Simulation summary

formula, space group, case, functional, remark, result
tantalum tungsten molybdenum phosphide (TaWMo₂P₄), Cm, ε_biax = -2% in the (100) plane, SevenNet-0 (machine-learned potential), -, atomic volume 14.6 A^3/atom
Sc8O8STe3, P4/mmm, -, PBEsol, doubtful: the gap is so narrow that the bands may be crossed or inverted, calculated lowest direct bandgap 1.093 eV
B₂NP, P3m1, -, PET-OMAD-S (machine-learned potential), -, lowest q = 0 optical phonon frequency ν_opt (minus sign if imaginary) 266.5 cm⁻¹
WSn2NbS8, P3m1, -, LDA, doubtful: it includes the strain energy of another functional's geometry, E_form -0.61 eV per atom
ordered AlP₀.₅As₀.₅, R3m, "+3% (0001) biaxial strain, out-of-plane dimension fixed", PBEsol, -, static dielectric constant κ 11.6
Ca2Cd2O3S, P4/mmm, -, PBEsol, -, atomic volume 15.6 A^3/atom
ordered Hf₀.₅Ti₀.₅C, P4/mmm, -, PBEsol, -, a-axis lattice constant 3.164 Å; lattice constant c 4.459 Å; mass density 9.315 g cm⁻³; average nearest-neighbor distance 2.229 Å
cobalt platinum nickel silicide (CoPt₂Ni₂Si₄), P3m1, -0.5% axial strain in the [0001] direction, PBEsol, -, atomic volume 13.7 A^3/atom
In3Cu5O4, C2/m, -, vdW-DF-cx, -, DOS within ~0.4 eV of E_F 0.259 states/eV per atom
MoS₃TeW, P3m1, -, LDA, -, calculated bandgap 0.17 eV
NaBeAs, P63/mmc, -, PBE, -, E_form -0.39 eV per atom
TaW3, R-3m, -, PBE, -, DOS within ~0.4 eV of E_F 1.034 states/eV per atom
tantalum niobium oxide (TaNbO₅), Pmn2₁, -, SCAN, -, harmonic mean of the directional hole effective masses 2.200 m₀
AsGaInN, R3m, external pressure of 8 GPa, PBE, -, volume change -7.896 %
O₇Sn₄Te, Pmm2, -, MACE-MPA-0 (machine-learned potential), -, E_form -1.42 eV per atom
cadmium mercury zinc selenide (CdHgZn₂Se₄), P3m1, -, PET-OMAD-S (machine-learned potential), -, bulk modulus B 55 GPa